First-principles data

formula; space group; system; theory; result
Cr4SbSe8; #166; Te at the Se position (TeSe) (3-fold site), 1/16 substitution; AM05; "density of states within about 0.4 eV of the Fermi level 0.435 states/eV per atom; spin polarisation near the Fermi level 83.18 %; net spin moment of the cell 22.15 μB; largest spin moment on one atom 3.170 μB"
PtPd14Cu; #38; neutral antisite Pt on the Pd sublattice (PtPd) (site 1 of 7), 48-atom simulation cell; HSE06 hybrid DFT; density of states within about 0.4 eV of the Fermi level 1.165 states/eV per atom
Ca2Cu4GaSi3; #115; neutral Cu vacancy (VCu) (site 3 of 3), 30-atom simulation cell; vdW-DF-cx; density of states within about 0.4 eV of the Fermi level 0.392 states/eV per atom
fluorite-type PtAl2; Fm-3m; Bi substituting for Al, 1 in 16; vdW-DF3-opt2; density of states within about 0.4 eV of the Fermi level 0.388 states/eV per atom